Computed values

## Zn$_{5}$CdSTe$_{3}$Se$_{2}$ (Pm, monoclinic)
GLLB-SC results
hole mass (harmonic mean over directions): 0.274 m_e

## Sr2NiWO6 (I4/m), +2% uniaxial strain along [001]
GGA-PBEsol results
remark: doubtful
hole mass (harmonic mean over directions): 0.777 m_e

## BAl2P2As (P3m1)
MVS results
hole mass (harmonic mean over directions): 0.359 m_e

## Al$_{6}$Se$_{5}$S (P3m1, trigonal), -3% isotropic strain within the (0001) plane
rev-vdW-DF2 results
hole mass (harmonic mean over directions): 0.462 m_e
energy relative to the unstrained cell: 16.98 meV/atom
mean in-plane stress, positive in tension: -3.826 GPa

## Ga4Se3S (P63mc), at 6 GPa
rev-vdW-DF2 results
hole mass (harmonic mean over directions): 0.227 m_e

## Sn$_{2}$Na$_{4}$Ba$_{2}$SeS$_{5}$Te$_{2}$ (Cm, monoclinic)
vdW-DF results
hole mass (harmonic mean over directions): 1.304 m_e

## CH$_{3}$GeNO (Pnma, orthorhombic), external pressure of 4 GPa
TASK results
hole mass (harmonic mean over directions): 2.635 m_e

## rhombohedral LaGaO3 (R-3c), +1.8% shear strain between [0001] and [1-100]
WC results
remark: doubtful
hole mass (harmonic mean over directions): 1.391 m_e

## NbRb$_{3}$Se$_{3}$Te (Cmc2$_{1}$, orthorhombic), Cm ordering, 40% unlike pairs
r²SCAN results
hole mass (harmonic mean over directions): 1.300 m_e
energy relative to the R3m order: 0.150 meV/atom

## ZnCu$_{2}$GeS$_{4}$ (Aem2, orthorhombic)
r²SCAN results
remark: doubtful
hole mass (harmonic mean over directions): 0.720 m_e

## NaAg3HfTe4 (P-43m)
r²SCAN results
hole mass (harmonic mean over directions): 0.510 m_e

## C$_{2}$H$_{8}$IN (C2/m, monoclinic), external pressure of 3 GPa
LDA results
remark: doubtful
hole mass (harmonic mean over directions): 2.433 m_e

## alpha-Li$_{3}$N, -1.2% isotropic strain within the (0001) plane
LDA results
hole mass (harmonic mean over directions): 1.333 m_e

## ilmenite-type LiNbO3 (R-3), +1.5% uniaxial strain along [1-100]
vdW-DF-cx results
remark: doubtful
hole mass (harmonic mean over directions): 1.797 m_e

## hexagonal Al$_{4}$SiC$_{4}$
PBEsol+D3(BJ) results
hole mass (harmonic mean over directions): 1.064 m_e

## HfSn2SSe5 (P3m1)
r²SCAN+rVV10 results
hole mass (harmonic mean over directions): 0.541 m_e

## Ca$_{2}$AsI (P3m1, trigonal), applied [0001]–[1-100] shear of +2.25%
r²SCAN+SOC results
remark: doubtful
hole mass (harmonic mean over directions): 1.058 m_e

## Cd2Ge3O8 (C2/m), +2.4% uniaxial strain along [100]
GGA-PBEsol results
remark: doubtful
hole mass (harmonic mean over directions): 1.878 m_e

## BaCaZr2O6 (Amm2, orthorhombic), with the lattice vectors of BaCaTi2O6
r²SCAN results
remark: doubtful
hole mass (harmonic mean over directions): 1.286 m_e

## InHgCsCl$_{6}$ (P312, trigonal)
r²SCAN results
remark: doubtful
hole mass (harmonic mean over directions): 4.699 m_e

## ScY$_{3}$O$_{6}$ (R-3, rhombohedral), ε$_{biax}$ = +2.25% in the (10-10) plane, all other strains zero
r²SCAN results
hole mass (harmonic mean over directions): 1.635 m_e
energy relative to the unstrained cell: 14.35 meV/atom
mean in-plane stress, positive in tension: 7.240 GPa

## Sn$_{2}$BaCs$_{2}$Te$_{4}$ (C2/m, monoclinic)
r²SCAN results
hole mass (harmonic mean over directions): 0.619 m_e

## Y$_{2}$Si$_{2}$O$_{7}$ (Fd-3m, cubic), -1% uniaxial deformation along [110]
mTASK results
remark: doubtful
hole mass (harmonic mean over directions): 1.566 m_e

## C$_{8}$H$_{8}$N$_{2}$O$_{2}$ (C2/c, monoclinic), external pressure of 3 GPa
HSE06+D3(BJ) results
remark: doubtful
hole mass (harmonic mean over directions): 2.616 m_e